DFT results

* Ga₂NAs (112̄0) [P3m1, No. 156], 7.3 Å film: RPBE VBM depth below vacuum 4.9 eV